We ran r2SCAN+rVV10 on monoclinic Br$_6$CdGe$_2$ [#12] (remark: without LO-TO splitting) and found that its highest-frequency Γ mode without LO–TO splitting is 190 cm-1.
We ran LDA on tetragonal AgPdSc [#107] and found that its volume per atom is 16.6 Å³/atom.
We ran PBEsol on trigonal Mg$_5$S$_2$Te$_4$Zn [#156] (+2.4% biaxial strain in the (0001) plane) and found that its volume per atom is 29.5 Å³/atom.
We ran HSE06 on trigonal Ag$_2$GeSTe$_2$ [#156] and found that its volume per atom is 22.7 Å³/atom.